Computed values

At the MACE-MPA-0 (machine-learned potential) level, NbO₈TaY₂ (C2, No. 5) (uniaxial ε_[001] = +1.5%, ε⊥ = 0) shows a frequency of the lowest Γ-point optical mode (negative values denote imaginary frequencies) of 102.8 cm-1. According to DFT-PBEsol, PtRu (P4/mmm, No. 123) (biaxially strained by +1.6% in the (001) plane) has a frequency of the lowest Γ-point optical mode (negative values denote imaginary frequencies) of 162.9 cm-1. At the DFT-r2SCAN level, LiMg₂Pt (Fm3̄m, No. 225) shows a frequency of the lowest Γ-point optical mode (negative values denote imaginary frequencies) of 159.0 cm-1. According to MACE-MPA-0+D3(BJ) (machine-learned potential), GeO₈SiZn₄ (I4̄, No. 82) has a frequency of the lowest Γ-point optical mode (negative values denote imaginary frequencies) of 87.90 cm-1. At the DFT-PBEsol level, delta-AuSn (biaxially strained by -4.5% in the (112̄0) plane) shows a frequency of the lowest Γ-point optical mode (negative values denote imaginary frequencies) of 42.10 cm-1. According to SevenNet-0 (machine-learned potential), HfRhSi (P-62m) has a frequency of the lowest Γ-point optical mode (negative values denote imaginary frequencies) of 68.30 cm-1. According to SevenNet-l3i5 (machine-learned potential), Al₂CoTi (P3m1, No. 156) (remark: doubtful: it relaxed to a cell whose proportions differ from the given one's by over 8%) has a frequency of the lowest Γ-point optical mode (negative values denote imaginary frequencies) of 137.0 cm-1. At the MACE-MPA-0 (machine-learned potential) level, O₆PbSrZr₂ (Amm2, No. 38) shows a frequency of the lowest Γ-point optical mode (negative values denote imaginary frequencies) of -48.67 cm-1. According to rev-vdW-DF2, cubic F₂Sr (Fm3̄m, No. 225) (remark: doubtful) has a frequency of the lowest Γ-point optical mode (negative values denote imaginary frequencies) of 205.0 cm-1. According to SevenNet-0 (machine-learned potential), Mn6RuPdN2 (P4/mmm) has a frequency of the lowest Γ-point optical mode (negative values denote imaginary frequencies) of -114.1 cm-1. According to DFT (LDA), LaAsO4 (I41/amd) has a frequency of the lowest Γ-point optical mode (negative values denote imaginary frequencies) of 74.08 cm-1, a mean high-frequency relative permittivity of 3.689, a mean long-wavelength refractive index of 1.921 and a linear birefringence (e-ray index minus o-ray index) of 0.103. At the SevenNet-l3i5 (machine-learned potential) level, Hf₂N (P4₂/mnm, No. 136) ((001) plane strained biaxially by +3.6%, remaining dimensions unchanged) shows a frequency of the lowest Γ-point optical mode (negative values denote imaginary frequencies) of 30.05 cm-1. At the Stillinger-Weber (force field) level, ordered Cd₀.₅Zn₀.₅Se (P6₃mc, No. 186) shows a frequency of the lowest Γ-point optical mode (negative values denote imaginary frequencies) of 43.88 cm-1. According to DFT-r2SCAN, AgCuPdSb (F4̄3m, No. 216) (lattice fixed to that of AgCuPdAl) has a frequency of the lowest Γ-point optical mode (negative values denote imaginary frequencies) of 157.9 cm-1. According to MACE-MPA-0 (machine-learned potential), CdCo6Ge6 (P6/mmm) has a frequency of the lowest Γ-point optical mode (negative values denote imaginary frequencies) of -47.84 cm-1. At the MACE-MPA-0 (machine-learned potential) level, Ba₂HfO₆Pb (Fm3̄m, No. 225) shows a frequency of the lowest Γ-point optical mode (negative values denote imaginary frequencies) of -92.57 cm-1. According to PET-OMAD-S (machine-learned potential), O₅Ta₂ (Cmmm, No. 65) (under uniaxial strain of +1.5% in the [100] direction) has a frequency of the lowest Γ-point optical mode (negative values denote imaginary frequencies) of 20.59 cm-1. At the EDIP (force field) level, hexagonal diamond Si (P63/mmc) (+3% biaxial strain in the (0001) plane) shows a frequency of the lowest Γ-point optical mode (negative values denote imaginary frequencies) of 178.8 cm-1. At the PET-OMat-S (machine-learned potential) level, PbS₂Sn (R3̄m, No. 166) (lattice fixed to that of PbSnSe₂) shows a frequency of the lowest Γ-point optical mode (negative values denote imaginary frequencies) of -94.87 cm-1. According to PET-MAD-S 1.6 (machine-learned potential), CdN₂Si (R3m, No. 160) (biaxially strained by -1% in the (0001) plane) has a frequency of the lowest Γ-point optical mode (negative values denote imaginary frequencies) of 125.0 cm-1. According to PET-MAD-S 1.6 (machine-learned potential), NbSi₆W₂ (C222, No. 21) has a frequency of the lowest Γ-point optical mode (negative values denote imaginary frequencies) of 156.8 cm-1. At the SevenNet-l3i5 (machine-learned potential) level, In5Sc3N8 (P-42m) shows a frequency of the lowest Γ-point optical mode (negative values denote imaginary frequencies) of 84.33 cm-1. At the MACE-MPA-0 (machine-learned potential) level, CoCu₂Ni (R3̄m, No. 166) shows a frequency of the lowest Γ-point optical mode (negative values denote imaginary frequencies) of 87.04 cm-1. According to DFT-PBEsol, C₃GeSn₄ (P4̄m2, No. 115) has a frequency of the lowest Γ-point optical mode (negative values denote imaginary frequencies) of 48.76 cm-1.